Calculated properties

commensurately grown Si0.75Ge0.25 on the (001) surface of silicon, Si atom (bonded to 3 Si at 2.35 to 2.50 Å; 2.0 Å from the defect's centre; 7.6 Å into the Si0.75Ge0.25 from the other interface) at a Si vacancy (charge -1; spin moment 1 μB; 7.6 Å into the Si0.75Ge0.25 from the interface) in a stack by r2SCAN ΔSCF on HSE06 geometries (remark: atoms' shifts narrowly missed their lab check; one small model of the interface; the mean of any spin-split line; includes a move of the unpaired electrons, which photoemission may not show; the frozen core made Si's shifts 12% too large in test molecules) → Si 2p binding energy minus its average over interior sites of the Si0.75Ge0.25 without the defect -0.37 eV
m-HfO2(001)/a-SiO2 heterostructure, Si atom (bonded to 4 O at 1.58 to 1.79 Å; 2.3 Å from the defect's centre; 6.2 Å into the amorphous SiO2 from the other interface) at an O vacancy (charge +2; 6.2 Å into the amorphous SiO2 from the interface) in a stack by r2SCAN ΔSCF on HSE06 geometries (remark: atoms' shifts narrowly missed their lab check; one small model of the interface; includes a wider rearrangement of the stack; not converged with the cell's size; the frozen core made Si's shifts 12% too large in test molecules) → EB − ⟨EB⟩ for Si 2p (average taken inside the amorphous SiO2 without the defect) 1.43 eV
HfO2/SiO2/Si0.75Ge0.25(001) (channel strained to Si), Si atom (bonded to 1 H at 1.46 Å and 3 O at 1.63 Å; bonded to the added H; 2.1 Å into the amorphous SiO2 from the Si0.75Ge0.25/SiO2 interface at the channel's lower face) at interstitial H (charge -1; 2.0 Å into the amorphous SiO2 from the Si0.75Ge0.25/SiO2 interface at the channel's lower face) in a stack by PBEsol ΔSCF on HSE06 geometries (remark: atoms' shifts narrowly missed their lab check; one small model of the interface; the alloy is an ordered stand-in; atoms move off their sites; the frozen core made Si's shifts 12% too large in test molecules) → Si 2p core-level shift (CLS) referenced to the same atom in the defect-free cell -1.33 eV, contribution of initial-state effects to the silicon 2p XPS shift compared with the same atom without the defect -1.37 eV, final-state contribution to the Si 2p core-level shift relative to the same atom without the defect 0.04 eV
SiO2 on the polar faces of 4H-SiC, Si atom (bonded to 3 C at 1.84 to 1.85 Å and 1 F at 1.84 Å; bonded to the added F; 0.9 Å into the 4H-SiC from the interface at the Si face (0001) of 4H-SiC) at an O vacancy with added F (charge +1; 0.9 Å into the amorphous SiO2 from the interface at the Si face (0001) of 4H-SiC) in a stack by PBEsol ΔSCF on HSE06 geometries (remark: atoms' shifts narrowly missed their lab check; one small model of the interface; the frozen core made Si's shifts 12% too large in test molecules) → Si 2p core-level shift (CLS) referenced to the same atom in the defect-free cell 1.17 eV, contribution of initial-state effects to the silicon 2p XPS shift compared with the same atom without the defect 1.35 eV, final-state contribution to the Si 2p core-level shift relative to the same atom without the defect -0.18 eV
o-Hf0.5Zr0.5O2(100)/a-SiO2 heterostructure, Si atom (bonded to 4 O at 1.58 to 1.70 Å; 1.0 Å from the defect's centre; 1.0 Å into the amorphous SiO2 from the interface) at an O vacancy with added 2 H (charge +2; 0.7 Å into the amorphous SiO2 from the interface) in a stack by HSE06 ΔSCF (remark: atoms' shifts narrowly missed their lab check; one small model of the interface; the alloy is an ordered stand-in; includes a wider rearrangement of the stack; the frozen core made Si's shifts 12% too large in test molecules) → EB − ⟨EB⟩ for Si 2p (average taken inside the amorphous SiO2 without the defect) 0.63 eV
(001) silicon with HfO2 over an interlayer of SiO2, Si atom (bonded to 1 O at 1.69 Å and 3 Si at 2.34 to 2.54 Å; 1.3 Å from the defect's centre; 0.5 Å into the Si from the Si/SiO2 interface at the channel's lower face) at an O vacancy (charge 0; 0.2 Å into the Si from the Si/SiO2 interface at the channel's lower face) in a stack by PBEsol ΔSCF on HSE06 geometries (remark: atoms' shifts narrowly missed their lab check; one small model of the interface; the frozen core made Si's shifts 12% too large in test molecules) → Si 2p core-level shift (CLS) referenced to the same atom in the defect-free cell -0.59 eV, contribution of initial-state effects to the silicon 2p XPS shift compared with the same atom without the defect -0.17 eV, final-state contribution to the Si 2p core-level shift relative to the same atom without the defect -0.42 eV
SiO2/Si(001) stack, Si atom (bonded to 3 O at 1.60 to 1.62 Å and 1 Br at 2.20 Å; bonded to the added Br; 3.2 Å into the amorphous SiO2 from the interface) at a Si dangling bond (backed by three O) with added Br (charge 0; 2.9 Å into the amorphous SiO2 from the interface) in a stack by r2SCAN ΔSCF on HSE06 geometries (remark: atoms' shifts narrowly missed their lab check; one small model of the interface; the frozen core made Si's shifts 12% too large in test molecules; includes this model's interface dipole) → Si 2p binding energy shift with respect to the average in the interior of defect-free silicon 4.17 eV
bixbyite In2O3 [Ia-3], Ga on In's site next to Si on In's site, charge +1, on the In site with 6 O at 2.13 to 2.23 Å, atom: Si with 4 O at 1.67 to 1.70 Å, part of the defect by r2SCAN ΔSCF (remark: such values missed their lab check; the frozen core may make Si's shifts 10 to 20% too large) → Si 2p core-level shift with respect to Si_In in the +1 charge state -0.52 eV, initial-state component of the Si 2p XPS chemical shift, referenced to silicon substituting for indium in the +1 charge state -0.82 eV, final-state relaxation contribution to the Si 2p BE shift (reference: Si on the In sublattice at charge +1) 0.30 eV
4H-SiC [P63mc], Sc on Si's site next to interstitial H, 4H polytype, charge -2, on the Si site with 4 C at 1.88 to 1.89 Å, atom: Si with 4 C at 1.83 to 1.93 Å, 1.8 Å from the defect by r2SCAN ΔSCF (remark: such values missed their lab check; the frozen core may make Si's shifts 10 to 20% too large) → Si 2p core-level shift relative to the same site in the perfect crystal -0.97 eV, Si 2p XPS chemical shift vs. the mean of all silicon sites in the defect-free crystal -0.98 eV, initial-state term of ΔEB(Si 2p) (defective minus perfect crystal, same site) -0.91 eV, final-state contribution to the Si 2p core-level shift relative to the same site in the perfect crystal -0.06 eV
commensurately grown Si0.5Ge0.5 on the (001) surface of silicon, Si atom (bonded to 2 Si at 2.36 to 2.48 Å and 1 Ge at 2.39 Å; 2.1 Å from the defect's centre; 6.3 Å into the Si0.5Ge0.5 from the interface) at a Si vacancy (charge 0; 7.7 Å into the Si0.5Ge0.5 from the interface) in a stack by HSE06 ΔSCF (remark: atoms' shifts narrowly missed their lab check; one small model of the interface; the frozen core made Si's shifts 12% too large in test molecules) → Si 2p binding energy minus its average over interior sites of the Si0.5Ge0.5 without the defect 0.11 eV
Hf0.5Zr0.5O2/SiO2 on Si(001), Si atom (bonded to 4 O at 1.60 to 1.70 Å; 2.3 Å from the defect's centre; 2.4 Å into the amorphous SiO2 from the Si/SiO2 interface at the channel's lower face) at interstitial H (charge +1; 2.8 Å into the amorphous SiO2 from the SiO2/Hf0.5Zr0.5O2 interface nearest the channel's lower face) in a stack by r2SCAN ΔSCF on HSE06 geometries (remark: atoms' shifts narrowly missed their lab check; one small model of the interface; the frozen core made Si's shifts 12% too large in test molecules) → Si 2p core-level shift (CLS) referenced to the same atom in the defect-free cell 0.95 eV
HfO2/Si(001) stack, Si atom (bonded to 1 P at 2.20 Å and 3 Si at 2.37 to 2.42 Å; bonded to the added P; 1.6 Å into the Si from the interface) at a Si dangling bond (backed by two Si and one O) with P in place of the Si (charge -2; 0.4 Å into the Si from the interface) in a stack by r2SCAN ΔSCF on HSE06 geometries (remark: atoms' shifts narrowly missed their lab check; one small model of the interface; includes a wider rearrangement of the stack; the frozen core made Si's shifts 12% too large in test molecules) → Si 2p binding energy shift with respect to the average in the interior of defect-free silicon -0.27 eV
SiO2/Si0.75Ge0.25(110) stack with the Si0.75Ge0.25 coherently strained to silicon, Si atom (bonded to 3 O at 1.62 to 1.64 Å and 1 Si at 2.41 Å; 1.3 Å from the defect's centre; 2.6 Å into the amorphous SiO2 from the interface) at an O vacancy (charge 0; 3.4 Å into the amorphous SiO2 from the interface) in a stack by PBEsol ΔSCF on HSE06 geometries (remark: atoms' shifts narrowly missed their lab check; one small model of the interface; the frozen core made Si's shifts 12% too large in test molecules) → Si 2p core-level shift (CLS) referenced to the same atom in the defect-free cell -0.50 eV, contribution of initial-state effects to the silicon 2p XPS shift compared with the same atom without the defect -0.10 eV, final-state contribution to the Si 2p core-level shift relative to the same atom without the defect -0.40 eV
disilicon dinitride oxide [Cmc21], vacancy–H defect pair (Vac_{O}–H_{i}), charge +1, atom: Si with 3 N at 1.69 Å and 1 H at 1.70 Å, 1.7 Å from the defect by PBEsol ΔSCF on r2SCAN geometries (remark: such values missed their lab check; the H fills the vacancy; the frozen core may make Si's shifts 10 to 20% too large) → Si 2p core-level binding energy shift from the defect-free crystal 0.79 eV
2H-aluminum nitride, Be–Si defect pair (Be_{Al}–Si_{Al}), charge 0, atom: Si with 4 N at 1.74 to 1.80 Å, part of the defect by PBEsol ΔSCF on r2SCAN geometries (remark: such values missed their lab check; the frozen core may make Si's shifts 10 to 20% too large) → Si 2p core-level shift with respect to Si_Al in the +1 charge state -0.65 eV